Computed values

[ωB97M-V//ωB97X-D3(BJ)] gaseous Hf(NMe2)3, name: tris(dimethylamido)hafnium (remark: not checked against measurements; more diffuse functions might bind the anion more): adiabatic electron affinity = 0.11 eV, anion vertical detachment energy = 0.15 eV
[ωB97M-V//ωB97X-D3(BJ)] gaseous C7H7 (SMILES Cc1cc[c]cc1) (remark: not checked against measurements): adiabatic electron affinity = 1.09 eV
[PBE0-D3(BJ)//ωB97X-D3(BJ)] gaseous SiMe2Cl, name: chlorodimethylsilicon (remark: this method's mean absolute error is over its lab check's limit): adiabatic electron affinity = 1.36 eV
[ωB97M-V//ωB97X-D3(BJ)] gaseous TaCl3(OiPr), name: trichloro(isopropoxo)tantalum (remark: not checked against measurements; spin-contaminated): adiabatic electron affinity = 1.58 eV, anion vertical detachment energy = 2.44 eV